Simulation summary

We ran r2SCAN on the o-LuFeO₃(121) surface (remark: on (121), next to Fe and O) and found that its barrier to splitting adsorbed H2 in r2SCAN is 0.77 eV, its barrier to splitting gaseous H2 in r2SCAN is 0.55 eV and its transition-state energy for splitting H2 in r2SCAN is 0.55 eV. When Ni1 O2 (space group Pa3̄) is calculated with r2SCAN, the net moment is 0.0 μB/atom. We ran HSE06 on Ag3 As1 O4 (space group P4̄3n) and found that its net moment is 0.0 μB/atom. When B4 O7 Zn1 (space group Cmcm) is calculated with r2SCAN, the mean electron mass is 0.70 m_e.